DFT results

Q: What does r2SCAN+rVV10 give for C9H10BF4NO2 (space group P-1)?
A: The magnitude of the N quadrupole coupling constant is 1.20 MHz and the maximum nitrogen nuclear quadrupole resonance (NQR) frequency is 1.04 MHz.

Q: What does DFT (r2SCAN) give for Zr₃ScSb₂ (space group I4mm)?
A: The λ_dip (reflectance) is 430 nm and the R_min at the reflectivity dip is 38 %.

Q: What does DFT (r2SCAN) give for Rh₂ScY (space group Fm3̄m)?
A: The Drude plasma energy ħΩ_p is 4.80 eV, the Fermi velocity v_F (rms) is 6.65 ×10⁵ m/s and the electrical resistivity times electron MFP is 14.7 ×10⁻¹⁶ Ω m².

Task: estimate the hybrid DFT (HSE06) result for CuH₁₀As₄O₁₆ (space group P1̄).
Answer: calculated VBM–CBM gap 4.6 eV

Q: What does DFT (r2SCAN) give for Zn₂Pd₈Mg (space group C2/m)?
A: The n(Pd 4d) per atom summed over filled states is 9.5, the normalized first moment of the occupied Pd 4d projected density of states about E_F is -2.55 eV, the n(Zn 3d) per atom summed over filled states is 10 and the normalized first moment of the occupied Zn 3d projected density of states about E_F is -7.04 eV.

Q: What does DFT (r2SCAN) give for PdHf₂Ge₂ (space group C2/m)?
A: The calculated VBM–CBM gap is 0.0 eV.

Task: estimate the DFT (r2SCAN) result for Zn₂CaF₆ (space group C2/m).
Answer: EFG V_zz (Ca) 3.54 ×10²¹ V/m², Ca quadrupolar asymmetry parameter η_Q 0.33, magnitude of the Ca quadrupole coupling constant 3.49 MHz, maximum calcium nuclear quadrupole resonance (NQR) frequency 0.739 MHz, EFG V_zz (Zn) -2.31 ×10²¹ V/m² and Zn quadrupolar asymmetry parameter η_Q 0.97

Task: estimate the r2SCAN+rVV10 result for InLa₃Se₆ (space group Cmc2₁).
Answer: elastic constant C11 94.0 GPa, elastic constant C12 32.2 GPa, elastic constant C13 36.9 GPa, elastic constant C22 78.9 GPa, elastic constant C23 31.0 GPa and elastic constant C33 96.1 GPa

Task: estimate the DFT (r2SCAN) result for Zn₂Cu₂Ba₃P₄ (space group P3̄m1).
Answer: n(Ba 5p) per atom summed over filled states 6.0, normalized first moment of the occupied Ba 5p projected density of states about E_F -13.86 eV, n(Cu 3d) per atom summed over filled states 9.8, normalized first moment of the occupied Cu 3d projected density of states about E_F -3.17 eV, n(Zn 3d) per atom summed over filled states 10 and normalized first moment of the occupied Zn 3d projected density of states about E_F -7.66 eV

Task: estimate the r2SCAN+rVV10 result for Ge3Sb2O9 (space group P63/m).
Answer: EFG V_zz (Ge) 5.19 ×10²¹ V/m², Ge quadrupolar asymmetry parameter η_Q 0.35, magnitude of the Ge quadrupole coupling constant 24.6 MHz, maximum germanium nuclear quadrupole resonance (NQR) frequency 4.06 MHz, EFG V_zz (Sb) -40.2 ×10²¹ V/m² and Sb quadrupolar asymmetry parameter η_Q 0.00

Q: What does DFT (r2SCAN) give for GaIr₂Mg₃ (space group Fd3̄m)?
A: The 450 nm reflectance is 52 %, the 550 nm reflectance is 54 %, the 633 nm reflectance is 56 % and the 650 nm reflectance is 56 %.

Task: estimate the DFT (r2SCAN) result for Ga₉Pt₂La₃ (space group Immm).
Answer: interband contribution to ε_2 at 3 eV 14 and interband contribution to ε_2 at 5 eV 9.7

Task: estimate the r2SCAN+rVV10 result for Ga₇Te₁₀ (space group R32).
Answer: conduction-band effective mass 1.10 mₑ

Q: What does DFT (r2SCAN) give for Ca3NiSn3 (space group C2/m)?
A: The Bader volume averaged over Ca sites is 15.4 Å^3, the Bader volume averaged over Ni sites is 21.4 Å^3 and the Bader volume averaged over Sn sites is 38.6 Å^3.

Q: What does DFT (r2SCAN) give for Y₂LaP₃ (space group P3̄m1)?
A: The interband contribution to ε_2 at 0.5 eV is 0.50, the interband contribution to ε_2 at 0.75 eV is 6.9, the interband contribution to ε_2 at 1 eV is 9.9, the interband contribution to ε_2 at 1.25 eV is 9.6, the interband contribution to ε_2 at 1.5 eV is 9.5 and the interband contribution to ε_2 at 2 eV is 9.3.

Task: estimate the DFT (r2SCAN) result for LiCa2TcN4 (space group Pmn21).
Answer: conduction-band effective mass 2.40 mₑ